DFT results

According to r²SCAN+rVV10, C14H8Cd3N10S6 (P-1) has an elastic constant (C45) of -2.8 GPa, an elastic constant (C46) of 0.4 GPa and an elastic constant (C56) of -1.9 GPa.
According to r²SCAN, Ti3SbN (Cmcm) has an elastic constant (C44) of 56.9 GPa, an elastic constant (C55) of 86.1 GPa and an elastic constant (C66) of 103 GPa.
According to r²SCAN+rVV10, Sr$_{4}$P$_{2}$IBr (R$\bar{3}$m) has an elastic constant (C11) of 69.4 GPa, an elastic constant (C12) of 19.1 GPa, an elastic constant (C13) of 20.4 GPa, an elastic constant (C33) of 50.0 GPa, an elastic constant (C44) of 21.6 GPa and an elastic constant (C14) of -4.9 GPa.
At the r²SCAN+U level, LaNiO$_{2}$(O$_{2}$) (P$\bar{1}$) shows an elastic constant (C11) of 159 GPa, an elastic constant (C12) of 90.7 GPa, an elastic constant (C13) of 81.8 GPa, an elastic constant (C22) of 194 GPa, an elastic constant (C23) of 75.1 GPa and an elastic constant (C33) of 180 GPa.
At the r²SCAN level, TiV8Mo3 (P3m1) shows an elastic constant (C11) of 317 GPa, an elastic constant (C12) of 155 GPa, an elastic constant (C13) of 166 GPa, an elastic constant (C33) of 272 GPa, an elastic constant (C44) of 71.3 GPa and an elastic constant (C14) of 0.2 GPa.
At the r²SCAN level, V$_{2}$CrRu (P4/mmm) shows an elastic constant (C11) of 350 GPa, an elastic constant (C12) of 70.0 GPa, an elastic constant (C13) of 73.8 GPa, an elastic constant (C33) of 391 GPa, an elastic constant (C44) of 89.2 GPa and an elastic constant (C66) of 93.3 GPa.
At the r²SCAN level, dolomite-type SrSn(BO$_{3}$)$_{2}$ shows an elastic constant (C15) of -16.5 GPa.
According to r²SCAN+U, SrFe$_{2}$(PO$_{4}$)$_{2}$ (P2$_{1}$/c) has an elastic constant (C11) of 147 GPa, an elastic constant (C12) of 43.0 GPa, an elastic constant (C13) of 59.5 GPa, an elastic constant (C22) of 140 GPa, an elastic constant (C23) of 48.8 GPa and an elastic constant (C33) of 158 GPa.